Crystal  Space group  Case  Theory  Remark  Result
CuLiNaF6  P312  -  r²SCAN  -  average DOS within approximately ±0.2 eV of the Fermi level 0.586 states/eV per atom; spin polarization near EF 100 %; maximum local spin moment 0.640 μB
GaIr2YCa (1 0 0)  Imm2  10.1 Å thick film  LDA  -  average DOS within approximately ±0.2 eV of the Fermi level 0.475 states/eV per atom
Pt2Nb  I4/mmm  -  r2SCAN+rVV10+SOC  -  average DOS within approximately ±0.2 eV of the Fermi level 0.453 states/eV per atom; mean Fermi velocity ⟨vF⟩ 4.748 10⁵ m/s
AlNbZrC  P-6m2  -  SOGGA  -  average DOS within approximately ±0.2 eV of the Fermi level 0.387 states/eV per atom
orthorhombic NiMnGe (0 1 0)  Pnma  7.3 Å thick film  LDA  doubtful  average DOS within approximately ±0.2 eV of the Fermi level 0.722 states/eV per atom
Zn2Ir3 (10-11)  R-3m  4.7 Å thick film  r²SCAN  -  average DOS within approximately ±0.2 eV of the Fermi level 1.248 states/eV per atom
Sn2RuLa5  -  (010)-oriented film, ~12 Å thick, indexed on the ordered crystal's axes, outermost La replaced by Lu  r²SCAN  -  average DOS within approximately ±0.2 eV of the Fermi level 0.885 states/eV per atom
Ni3V (1 0 0)  Pmmn  8.1 Å thick film  HSE06  -  average DOS within approximately ±0.2 eV of the Fermi level 0.565 states/eV per atom
SnIrCa  P-62m  -  PBEsol  -  average DOS within approximately ±0.2 eV of the Fermi level 0.503 states/eV per atom
Pt4Ta3 (1 1 0)  I4/mmm  11.9 Å thick film  r2SCAN+SOC  -  average DOS within approximately ±0.2 eV of the Fermi level 0.496 states/eV per atom
RuNb4 (0 0 1)  C2/m  8.5 Å thick film  HSE06  -  average DOS within approximately ±0.2 eV of the Fermi level 0.697 states/eV per atom
orthorhombic perovskite IrCaO3 (0 0 1)  -  10.5 Å thick film  PBEsol  -  average DOS within approximately ±0.2 eV of the Fermi level 0.700 states/eV per atom
Ni4Pd3Co (1 0 0)  I4/mmm  5.5 Å thick film  r²SCAN  -  average DOS within approximately ±0.2 eV of the Fermi level 1.049 states/eV per atom; spin polarization near EF -74.40 %; maximum local spin moment 2.191 μB
Al3CuNi2 (1 1 0)  P4/mmm  4.1 Å thick film  PBEsol  doubtful  average DOS within approximately ±0.2 eV of the Fermi level 0.537 states/eV per atom
NiPd3  -  (0001)-oriented film, around 9 angstroms thick, outermost palladium swapped out for platinum  SOGGA  doubtful  average DOS within approximately ±0.2 eV of the Fermi level 1.937 states/eV per atom
FeMnTi2 (1 1 0)  Fm-3m  4.1 Å thick film  r²SCAN  doubtful  average DOS within approximately ±0.2 eV of the Fermi level 0.860 states/eV per atom; spin polarization near EF -24.27 %; maximum local spin moment 3.404 μB